We ran one-shot HSE06 on r2SCAN+rVV10 orbitals and geometries on a freestanding (011)-oriented ZrO2 thin film 12 cation layers thick, cut from the ferroelectric orthorhombic Pca2_1 phase (P_s along c, 1 × (OH⁻ on the + face, H⁺ on the − face) adsorbed per cell of area 38 Å²) (remark: not checked against measurements; the bare film is only metastable; sensitive to the arrangement of H) and found that its IE shift vs. bare film (from bulk E_v, avg. of both faces) is 0.20 eV.
When a free-standing (011) film of 8 cation layers cut from polar orthorhombic (Pca21) Hf0.5Zr0.5O2 (polar axis c, Hf and Zr in alternate planes, with 3 H2O taken up on each face per 37 Å² cell) is calculated with r2SCAN+rVV10 (remark: not checked against measurements; the bare film is only metastable; sensitive to the arrangement of H), the IE shift vs. bare film (from bulk E_v, avg. of both faces) is 0.42 eV.